gaseous LiCl⁺ (doublet, cation of: lithium chloride) was studied in ωB97X-D3(BJ), where its r(Li-Cl) equals 2.376 Å.